Task: estimate the HISS result for an O vacancy with added H and F near the interface of amorphous Al2O3 on amorphous InGaZnO4 (0.4 Å into the amorphous Al2O3 from interface 2) (remark: one site in one model; includes a wider rearrangement of the stack; not checked against measurements).
Answer: binding energy (positive if bound) relative to a free H atom and a free F atom (charge +1 before and after) 8.64 eV and binding energy (positive if bound) relative to a free H atom and a free F atom (charge 0 before and after) 8.79 eV